compound & space group & theory & remark & result & measured \\
\hline
Sc$_{6}$Al$_{2}$N (scandium aluminum nitride) & Fm-3m, cubic & r2SCAN & - & average screening contribution to the Sc 2p3/2 shift 0.06 eV & - \\
AlAsO3 & Pnma & r2SCAN+rVV10 & - & ΔH$_{f}$ -2.1 eV/atom & - \\
LiBaSb (lithium barium antimonide) & P6$_{3}$/mmc, hexagonal & HSE06 & - & theoretical energy band gap 1.3 eV & - \\
KGe$_{3}$As$_{3}$ & Pnma, orthorhombic & HSE06 & - & theoretical lowest direct bandgap 1.60 eV & - \\
double perovskite OsLa$_{2}$LiO$_{6}$ & - & Meep, on r2SCAN with the gap of HSE06 & - & wire-grid PER at 193 nm 7.3 dB; 193 nm transmittance as a wire-grid polarizer 64 % & - \\
SnCu$_{2}$TeS$_{2}$ & Cmc2$_{1}$, orthorhombic & r2SCAN+rVV10 & - & rigidity modulus 26 GPa; Young's modulus of elasticity 69 GPa & - \\
InGa7As8 & F-43m & r2SCAN's bands fitted to HSE06's (with spin-orbit coupling) & - & band gap used in the calculation (HSE06 with spin-orbit coupling) 1.00 eV & - \\
rhombohedral BiAlO3 & R3c & AMSET without the carriers' screening of phonons (r2SCAN's bands fitted to HSE06's, with spin-orbit coupling) & - & POP share of the total hole scattering rate at 600 K (pure crystal) 85 %; AMSET p-type PF_best/PF_worst at 600 K and the optimal doping for the best axis 1.2; maximum p-type power factor along the best axis at 600 K from AMSET 5.3 μW/(cm K²); AMSET electrical conductivity at 600 K for a hole concentration of 10¹⁹ cm⁻³ 2 S/cm; AMSET-calculated mobility at 600 K for a hole concentration of 10¹⁹ cm⁻³ 1 cm²/(V s) & - \\
Sn2BiTe & R-3m & r2SCAN+rVV10 & - & mass density 7.70 g/cc; energy relative to competing phases 88 meV/atom; E$_{coh}$ per atom 3.05 eV/atom; density of states at the Fermi energy 0.60 per eV per atom & - \\
Hf$_{2}$TlC (hafnium thallium carbide) & P6$_{3}$/mmc, hexagonal & r2SCAN & - & bulk modulus B 138 GPa & - \\
Mg$_{2}$Si$_{3}$O$_{8}$ & C2/m, monoclinic & HSE06 & - & theoretical energy band gap 7.4 eV & - \\
CaTi2O4-type triiron tetraoxide & - & r2SCAN+U & without LO-TO splitting & highest phonon wavenumber at q = 0 (without LO–TO splitting) 617 1/cm & Fe3O4 (inverse spinel, Fd-3m): highest zone-centre phonon = 664.9 cm⁻¹ (A1g Raman mode, Raman spectroscopy) \\
Y$_{2}$PtSe (yttrium platinum selenide) & Cmcm, orthorhombic & r2SCAN & - & rigidity modulus 35 GPa; Young's modulus of elasticity 94 GPa & - \\
intermetallic Ti$_{2}$Mn & I4/mmm, tetragonal & r2SCAN & - & smallest principal plasma frequency 3.34 eV; plasma frequency maximized over polarization directions 3.71 eV; a-axis plasma frequency 3.71 eV; ω$_{p}$ (E ∥ b) 3.71 eV; plasma frequency ω$_{p}$ along c 3.34 eV; r.m.s. velocity on the Fermi surface 3.25 10⁵ m/s & - \\
ilmenite-type manganese metastannate & - & r2SCAN & - & maximum local magnetic moment 4.16 μ_B; magnetisation μ$_{0M}$ 0.00 T; lowest energy among non-FM spin configurations, referenced to FM -20 meV per magnetic atom & - \\
BaGeO$_{3}$ (barium metagermanate) & P-1, triclinic & r2SCAN & - & volume per atom 17 Å3/atom & - \\
AgHg$_{2}$AlTe$_{4}$ (silver mercury aluminum telluride) & I-42m, tetragonal & phonons at Γ and the response to a field (r2SCAN+rVV10) & - & static dielectric constant ε$_{s}$ (AMSET input) 17.2; effective polar-mode energy E$_{po}$ 9 meV & - \\
CdBe$_{2}$Se$_{3}$ (cadmium beryllium selenide) & Cc, monoclinic & strained cells' levels (r2SCAN, without spin-orbit coupling) & - & deformation potential E$_{def}$ of the valence band 1.7 eV & - \\
Zr$_{4}$BN(101) & Imma, orthorhombic & r2SCAN & - & work function φ 4.2 eV & - \\
Co$_{8}$H (cobalt hydride) & P-3m1, trigonal & r2SCAN & - & rigidity modulus 100 GPa; Young's modulus of elasticity 259 GPa & - \\
intermetallic ThSc$_{4}$(130) & Cmmm, orthorhombic & r2SCAN & - & work function φ 3.3 eV & - \\
Sc$_{2}$GeTe$_{4}$ & C2/m, monoclinic & r2SCAN & - & λ (r2SCAN, electron doping of 0.1 e/atom) 0.45; logarithmic average phonon frequency ω$_{log}$ at a doping of 0.1 electrons per atom in r2SCAN 8.7 meV; T$_{c}$ (anisotropic, r2SCAN, 0.1 e⁻/atom doping) 0.7 K; r2SCAN-calculated critical temperature for superconductivity at an electron doping level of 0.1 per atom 0.6 K & - \\
SbTeSe$_{3}$(10-1) & P-1, triclinic & r2SCAN+rVV10 & - & IP 4.9 eV & - \\
Be5Te3Se2 & C2 & r2SCAN+rVV10 & - & mass density 4.83 g/cc; energy relative to competing phases 27 meV/atom; E$_{coh}$ per atom 3.86 eV/atom & - \\